| Compound | Symmetry | Case | Method | Remark | Result |
|---|---|---|---|---|---|
| baddeleyite-type HfO₂ | - | In–vacancy complex (In_Hf–Va_O), charge 0, spin 1/2, on the O site with 3 Hf at a mean 2.08 Å, about C1 symmetry, nucleus: O with 2 Hf at 1.99 to 2.03 Å and 1 In at 2.21 Å, 2.21 Å from the atom with the most spin | PBEsol on HSE06 geometries | this charge is never the stable one | isotropic ¹⁷O hyperfine coupling a -33.4 MHz; axial ¹⁷O hyperfine coupling b (A∥ = a + 2b) -12.2 MHz; quadrupole coupling eQVzz/h of ¹⁷O -1.99 MHz; net spin on the atom (in its Voronoi cell) 0.086 electrons |
| alpha-Al₂O₃ | R3̄c | Si–vacancy complex (Si_Al–Va_Al), charge 0, spin 1, about C1 symmetry, nucleus: O with 4 Al at 1.85 to 2.08 Å, 2.3 Å from the atom with the most spin, mean of 2 alike | r2SCAN on HSE06 geometries | in a test radical the isotropic part was over 25% off the all-electron value | isotropic ¹⁷O hyperfine coupling a -17.9 MHz; axial ¹⁷O hyperfine coupling b (A∥ = a + 2b) -11.9 MHz |